Calculated properties

Compound  Symmetry  Theory  Result
Y2AuGe2  P4/mbm  r2SCAN  average volume per atom 21.3 Å³/atom
KSr<sub>2</sub>LaTe<sub>4</sub>  P2/m, monoclinic  r²SCAN+rVV10  m<sub>e</sub>* along b 0.33 m_0; [101]-direction electron mass 0.34 m_0; [10−1]-direction electron mass 4.1 m_0
LaPd4Sb  Cmmm  r2SCAN  elastic shear modulus 38.9 GPa; modulus of elasticity 106 GPa; ν 0.36; D<sub>calc</sub> 9.75 g/cm3; bulk modulus of elasticity 128 GPa; universal anisotropy index A^U 0.47
Ba<sub>5</sub>Ag<sub>2</sub>In  I4/mcm, tetragonal  r2SCAN  DOS at E<sub>F</sub> 0.80 per eV per atom
C20H28N4NiO14  P-1  r²SCAN+rVV10  ratio of bulk to shear moduli (K/G) 2.15; longitudinal sound velocity 4.82 km s⁻¹; shear wave velocity 2.58 km s⁻¹; mean sound velocity v<sub>m</sub> 2.88 km s⁻¹; Debye characteristic temperature 420 K; minimum phonon thermal conductivity 1.3 W m⁻¹ K⁻¹
Na<sub>3</sub>Zn<sub>2</sub>SbO<sub>6</sub>  C2/m, monoclinic  r²SCAN shifted to the HSE06 gap  optical absorption edge at 1 μm⁻¹ (direct transitions only) 4.94 eV; calculated absorption onset relative to the band gap 0.95 eV; optical absorption edge at 10 μm⁻¹ (direct transitions only) 5.36 eV; 589 nm absorption coefficient due to k-conserving transitions 0.00 per μm; photovoltaic efficiency limit of a 0.5 μm film from direct optical transitions 0.0 %
Sr<sub>3</sub>IO<sub>6</sub>  R-3, rhombohedral  r2SCAN  average volume per atom 16.8 Å³/atom
TiNb<sub>6</sub>V  Cmmm, orthorhombic  r2SCAN  abs(C<sub>Q</sub>) for V 1.34 MHz; highest zero-field quadrupole resonance frequency of the V nuclei 0.288 MHz